Compound & Space group & Case & Method & Result \\
\hline
ordered In$_{0.5}$Al$_{0.5}$P$_{0.25}$As$_{0.75}$ & P3m1, No. 156 & - & r²SCAN & mean atomic volume 25 Å³ per atom \\
B2 CoFe & - & - & PBEsol+DMFT & largest long-lived d-shell local moment in the paramagnetic state 2.414 Bohr magnetons; largest instantaneous d-shell moment m$_{inst}$ 2.680 Bohr magnetons \\
Li2NaTaS4 & P-42m & +4.5% biaxial strain in the (001) plane & r²SCAN & (001) out-of-plane strain -0.452 % \\
YRhTe & F-43m, No. 216 & -2.4% biaxial strain in the (111) plane & PBEsol & mean atomic volume 22 Å³ per atom \\